Formula	Symmetry	Case	Functional	Remark	Result
surface reaction CH2CH(C)O* + O* ⟶ CHCH(C)O* + OH* on the Mo(111) slab	-	-	r²SCAN+rVV10//rev-vdW-DF2	not checked against measurements	reaction energy (each species adsorbed separately) 0.24 eV
aqueous-phase scission of the silicon–oxygen bond in Si(OH)3-OSiH3 (a molecular model for SiO2) by H2O2 (whose oxygen–oxygen bond stays intact)	-	associative pathway, 3 additional explicit waters, etchant concentration 1 mol/L	DLPNO-CCSD(T)/CBS//B3LYP-D4 plus ωB97M-V/SMD solvation	this method missed its lab check	Gibbs energy barrier at 25 °C (largest rise from the reactants or any minimum reached first) 98.2 kJ/mol; log10 of the Eyring rate per bond in s⁻¹ (25 °C, 1 mol/L of etchant) -4.4
reactant complex (RC) for SiCl3(CH2CH2CH3) + Si(O)(OSiH3)3 → SiCl3(CH2CH2CH2) + Si(OH)(OSiH3)3 in the gas phase	-	doublet; second reactant: a molecular model of a non-bridging oxygen, which is an Si-O radical; surface modeled: silica	PBE0-D3(BJ)//ωB97X-D3(BJ)	not checked against measurements	enthalpy at 298 K relative to the separated reactants -26.2 kJ/mol
gas-phase reaction ZnCl(NMe2) → ZnHCl + MeN=CH2	-	-	transition-state theory on ωB97M(2)//PBE0-D3(BJ)	not checked against measurements	log10 of the high-pressure rate constant in s⁻¹ (200 °C) -7.3; log10 of the high-pressure rate constant in s⁻¹ (300 °C) -3.6; log10 of the high-pressure rate constant in s⁻¹ (400 °C) -1.0
gaseous SiCl4(PH3)	-	-	PBE0-D3(BJ)	-	dipole moment 0.58 D; HOMO energy -7.86 eV; calculated HOMO-LUMO gap 7.01 eV; zero-point energy 84.0 kJ/mol; standard entropy at 298 K 461 J/(mol K); harmonic wavenumber of the strongest infrared band 616 cm-1
amorphous Si3N4 with 4.3 NH2 and 4.3 NH per 100 Å² of surface	-	reaction N-H* + Si2Cl6 → N-Si(SiCl3)Cl2* + HCl, 1.16 nm² surface unit cell	r²SCAN+rVV10	one patch of a glass that a learned potential made; the slab has a lower form	Si-N distance at the transition state (a bond that the reaction forms) 1.82 Å; N-H distance at the transition state (a bond that the reaction breaks) 1.28 Å; Si-Cl distance at the transition state (a bond that the reaction breaks) 2.27 Å; lower bound on the transition state's imaginary frequency 1022 cm-1; zero-point correction to the transition-state energy (relative to the separated reactants) -0.02 eV
amorphous oxide with a metal composition of In:Ga:Zn = 3:1:2	-	Ga atom (bonded to 4 O; to 5 O without the defect; 3.35 Å from the defect) at interstitial H (charge -1; as H on metal; nearest metals Zn at 1.7 Å, Zn at 1.7 Å, In at 3.0 Å, In at 3.2 Å and Ga at 3.3 Å)	r²SCAN	such values missed their lab check; a learned potential made the glass; the structure isn't a minimum in HSE06; usually not the lowest form at this charge; includes a lasting rearrangement of the glass	quadrupole coupling C_Q of ⁷¹Ga -13.2 MHz; field-gradient asymmetry η 0.18
BuPO3H2 adsorbed on bare β-Mo2N(001)	-	intact molecule, surface coverage 0.69 nm^-2	r²SCAN+rVV10	partly dissociated, with a bond stretched by over 18%; the surface is metastable, as it has a lower form; at best metastable, as a reacted form is lower in r2SCAN+rVV10	net Bader charge on the adsorbate -1.17 e; work function change on adsorption -0.14 eV
second transition state in the aqueous cleavage of the Si-O bond of Si(OH)3-OSiH3 (a cluster model of SiO2) by HF with H3PO4	-	3 further explicit waters, etchant at 1 mol/L, its parts already together, associative path; at this point: H transfer	ωB97M-V/SMD//B3LYP-D4	-	Si-O Wiberg bond order (bond to the leaving group) 0.45; intrinsic atomic orbital charge on the central Si 1.92 e; intrinsic atomic orbital charge on the leaving O -0.92 e
amorphous oxide with a metal composition of In:Ga:Zn = 2:1:1	-	Ga atom (with a share of the trapped electrons; neighbours O at 1.82, 1.90 and 1.95 Å; nearest metal In at 2.71 Å; 1.67 Å from the defect) at an O vacancy (charge 0; the missing O was bonded to 1 In and 2 Ga; nearest metals In at 1.5 Å, Ga at 1.7 Å, Ga at 2.8 Å, Zn at 3.2 Å and Zn at 3.3 Å)	HSE06 on r²SCAN geometries	such values missed their lab check; a learned potential made the glass	quadrupole coupling C_Q of ⁷¹Ga -17.6 MHz; field-gradient asymmetry η 0.70
aqueous oxidation of the Si-H bond of Si(SiH3)(NH2)(OH)-H (a cluster model of silicon with nitrogen) by H2O2	-	stepwise oxidative pathway, 1 M etchant, 3 added explicit waters	B3LYP-D4/C-PCM	this method missed its lab check; probably overstates the barrier, as another protonated group would leave first	Gibbs energy rise at 25 °C (between the two points that set ωB97M-V's barrier) 63.6 kJ/mol
isolated Cu adatom on W(110) with 25% Si in the top layer	-	-	transition-state theory on PBEsol with r²SCAN+rVV10's prefactor	not checked against measurements; the added element's arrangement is assumed; the prefactor is assumed, and may be tenfold off	rate per path of exchange with a surface atom (25 °C) 1400 s⁻¹; rate per path of exchange with a surface atom (100 °C) 98000 s⁻¹; rate per path of exchange with a surface atom (250 °C) 1.3e+07 s⁻¹; rate per path of exchange with a surface atom (400 °C) 1.8e+08 s⁻¹
atomic C on CO-precovered Ir(111) (3.9 CO/nm²)	-	1.03 nm² surface supercell	r²SCAN+rVV10//rev-vdW-DF2	the same calculation in rev-vdW-DF2 missed its lab check on clean surfaces	formation energy (against CH4(g) and H2(g)) 1.59 eV; change in adsorption energy from the clean surface (positive if weaker) 0.18 eV
one added water molecule (whole or as two hydroxyls) in amorphous In-Ga-Zn oxide (In:Ga:Zn = 1:3:6)	-	at a site beside a void where it rests at charge 0 as two hydroxyls, with O bonded to Zn at 2.02 Å, Zn at 2.12 Å, In at 2.28 Å, and O bonded to Zn at 1.97 Å, Ga at 1.99 Å, Fermi level at the conduction band minimum, against water vapour	r²SCAN	a learned potential made the glass; not checked against measurements, and a related check on crystals missed; without dispersion; one site in one model	formation energy (charge 0) -1.26 eV
gaseous Al(CF3)3	-	name: tris(trifluoromethyl)aluminium	ωB97M-V without VV10//ωB97X-D3(BJ)	-	dipole moment 0.06 D
α-Al2O3	R-3c	interstitial Fe, charge +3, spin 1/2, about Ci symmetry, nucleus: Fe with 6 O at 1.88 to 1.89 Å and 2 Al at 2.27 Å, part of the defect and with the most spin	HSE06	-	net spin on the atom (in its Voronoi cell) 0.975 electrons; net s spin on the atom (in its PAW sphere) 0.006 electrons; net p spin on the atom (in its PAW sphere) 0.011 electrons; net d spin on the atom (in its PAW sphere) 0.963 electrons
gas-phase dissociative electron attachment e⁻ + ZrCpH → ZrCp⁻ + H	-	-	B2GP-PLYP-D3(BJ)//ωB97X-D3(BJ)	not checked against measurements	thermochemical threshold energy at 0 K 2.57 eV
hydroxylated m-ZrO2(-111) with 4.5 bridging OH/nm²	-	reaction O-H* + Ru(tmm)(CO)3 → O-Ru(CO)3(tmm·H)* (Ru(tmm)(CO)3 = tricarbonyl(trimethylenemethane)ruthenium) at a full inhibitor layer of butylphosphonic acid (bound by BuPO3H2 + OH* → PC4H10O3* + H2O; 4.5 per nm²), 1.33 nm² supercell, gas pressure 10 Pa	transition-state theory on rev-vdW-DF2//r²SCAN+rVV10	not checked against measurements; a structure isn't fully relaxed; from a constrained structure, not a true saddle; other bonds change too; the final products' energy is unknown; the reference layer relaxed to a lower form; with estimated vibrations	log10 of the net rate per site in s⁻¹, ignoring competing reactions (150 °C) -83.0; log10 of the net rate per site in s⁻¹, ignoring competing reactions (250 °C) -67.2; log10 of the net rate per site in s⁻¹, ignoring competing reactions (350 °C) -56.5
m-ZrO2 (space group P21/c) with substitutional La at 12.5% and Si at 6.25% of cation sites plus charge-compensating vacancies at 3.12% of O sites	-	0 GPa, Zr26La4Si2O62 quasirandom supercell, single configuration	HSE06	not checked against measurements	shortest edge of the pseudocubic cell 5.228 Å; middle edge of the pseudocubic cell 5.266 Å; longest edge of the pseudocubic cell 5.368 Å
silicon (100) surface, initially bare with p(2×2) buckled dimers, after adsorption of 3.4 × 10¹⁴ HF molecules/cm²	-	surface unit cell of 1.18 nm²	r²SCAN+rVV10	-	number of broken back bonds in the cell 0.0
the gas-phase dissociation Ru(NMe2)3 → Ru(NMe2)2 + NMe2	-	-	B2GP-PLYP-D3(BJ)//ωB97X-D3(BJ)	not checked against measurements	bond dissociation energy at 0 K 3.18 eV
the gas-phase dissociation MoH(CO)2 → MoH(CO) + CO	-	-	r²SCAN-D4//ωB97X-D3(BJ)	not checked against measurements	bond dissociation energy at 0 K 2.10 eV
Ge(110) with a monolayer of H (one on each outermost Ge atom)	-	etch step (*Ge)(*GeH)2GeH + H2O(g) → (*GeH)2GeH(OH) + *GeH (H2O breaking the Ge-Ge back bond), 1.36 nm² supercell	HSE06-D3(BJ)//r²SCAN+rVV10	r2SCAN+rVV10 missed its lab check on barriers; a higher saddle may lie on the way; the saddle covers only a later part of the step	activation barrier (from the adsorbed state) 1.57 eV; transition-state energy (relative to the separated reactants) 1.45 eV; overall barrier (largest rise from any state to a later one) 1.57 eV
triclinic Ge4Se3S	No. 2	As_Se center, chemically ordered alloy, 2i site, 3 Ge neighbors, mean bond length 2.57 Å	DD-RSH-CAM	may be too deep; this method missed its lab check	transition level above valence band (0/-1) 0.20 eV; transition level below conduction band (0/-1) 1.21 eV